DFT results

1. unsupported 6-cation-layer HfO<sub>2</sub> (100) slab cleaved from the monoclinic P21/c phase, after adsorption of 3 H<sub>2</sub>O per 27 Å² on each of the two surfaces: HSE06 on r²SCAN+rVV10 geometries (remark: the same calculation in r2SCAN+rVV10 missed its lab check) surface energy σ (mean of both faces, relative to the crystal and free H2O at 0 K) -0.2 J/m^2, reaction energy per H<sub>2</sub>O taken up by the bare film (negative if exothermic) -1.164 eV
2. unsupported 6-cation-layer (100) slab cleaved from ferroelectric o-Hf<sub>0.5</sub>Zr<sub>0.5</sub>O<sub>2</sub> (Pca21), [001] polar axis, layer-by-layer Hf/Zr ordering, peroxide-type O adsorption on both faces (2 added O per face per 26 Å²): one-shot HSE06 on r²SCAN+rVV10 orbitals and geometries (remark: not checked against measurements) surface energy σ (mean of both faces, relative to the crystal and free O2 at 0 K) 2.1 J/m^2, energy with respect to the bulk monoclinic (P21/c) phase and isolated O<sub>2</sub> at 0 K 630.8 meV per cation, energy of the uncleaved crystal above the bulk monoclinic phase (space group P21/c) 66.1 meV per cation, ΔE per O added as peroxide (from bare film + O<sub>2</sub>, ΔE < 0 favourable) 0.539 eV, ionisation energy change ΔIE from the bare film (bulk band-edge reference, two-face average) 1.16 eV